monoclinic Sr4PdPt2 (space group Cm)
functional: r2SCAN
formation energy: -0.7 eV/atom

orthorhombic YbPdSn2 (space group Cmcm)
functional: r2SCAN
formation energy: -0.7 eV/atom

rhombohedral CsK2Mo3F12 (space group R-3m)
functional: r2SCAN+U
formation energy: -2.9 eV/atom

orthorhombic TiNb3Ga4 (space group Pmn21)
functional: r2SCAN
formation energy: -0.4 eV/atom

monoclinic ZrAgAu6 (space group C2/m)
functional: r2SCAN
formation energy: -0.3 eV/atom

Sc2AgSn3 (space group C2/c)
functional: r2SCAN
formation energy: -0.4 eV/atom

tetragonal SrPt2GeSi (space group P4/nmm)
functional: r2SCAN
formation energy: -0.9 eV/atom

Pd6PtGa (space group P4/mmm)
functional: r2SCAN
formation energy: -0.2 eV/atom

rhombohedral SrMg2Zn2Sn2 (space group R-3m)
functional: r2SCAN
formation energy: -0.3 eV/atom

triclinic La5MgIr3O16 (space group P-1)
functional: r2SCAN
formation energy: -2.5 eV/atom

monoclinic MgCd2UO6 (space group P21/c)
functional: r2SCAN
formation energy: -2.4 eV/atom

Ca3Pd5In6 (space group Pmmn)
functional: r2SCAN
formation energy: -0.7 eV/atom

Ca2AgGe (space group P4/mmm)
functional: r2SCAN
formation energy: -0.5 eV/atom

tetragonal TiNb14In (space group P4/mmm)
functional: r2SCAN
formation energy: 0.0 eV/atom

monoclinic Na3Bi2PuS6 (space group C2/m)
functional: r2SCAN
formation energy: -1.2 eV/atom

cubic BaCu3Ti4O12 (space group Im-3)
functional: r2SCAN+U
formation energy: -2.5 eV/atom

tetragonal Ba5Bi2OTe (space group P4/mmm)
functional: r2SCAN+rVV10
formation energy: -1.8 eV/atom

monoclinic GeH2At2 (space group C2/m)
functional: r2SCAN+rVV10
formation energy: -0.1 eV/atom

tetragonal La2RhCu4Ga3 (space group P-4m2)
functional: r2SCAN
formation energy: -0.4 eV/atom

orthorhombic Yb2OsB6 (space group Pbam)
functional: r2SCAN
formation energy: -0.6 eV/atom

orthorhombic Y4SnCSb (space group Cmcm)
functional: r2SCAN
formation energy: -0.9 eV/atom

BPSe4 (space group P222)
functional: r2SCAN+rVV10
formation energy: -0.1 eV/atom

monoclinic Sr8Au2Sn (space group C2/m)
functional: r2SCAN
formation energy: -0.4 eV/atom

hexagonal MgNi6Sn6 (space group P6/mmm)
functional: r2SCAN
formation energy: -0.1 eV/atom